Q: What does HLE17 give for TiZrCd4O8 in P2221?
A: The median energy of the optical transitions is 6.621 eV.

Task: estimate the r2SCAN+SOC result for Ag substituting for Li in Li3LaNb4O12 in Im-3 (1 in 6).
Answer: density of states within about 0.4 eV of the Fermi level 0.200 states/eV per atom

Task: estimate the MACE-MPA-0 (machine-learned potential) result for InAu5Mn in P4/mmm.
Answer: volume 20 Å³/atom

Q: What does PBE0 give for a neutral Ru vacancy defect in SnRu2Zr in P4/mmm (32-atom supercell)?
A: The calculated gap between filled and empty levels is 0.000 eV.

Q: What does DFT-PBEsol give for Sn4AgCo2 in R-3m?
A: The volume is 19 Å³/atom.

Q: What does r2SCAN+rVV10 give for a Hf atom occupying a Ta lattice site in TaY3O7 in Cmcm (1/4 substitution) (remark: doubtful)?
A: The net spin moment of the cell is 0.389 μB and the largest spin moment on one atom is 0.157 μB.

Task: estimate the HSEsol result for CuAg9 in P4/mmm.
Answer: density of states within about 0.2 eV of the Fermi level 0.237 states/eV per atom

Q: What does BEEF-vdW give for a Ga2Zn2Pt2Mg(11-20) slab in R-3m (t_film = 6.5 Å)?
A: The work function is 4.5 eV.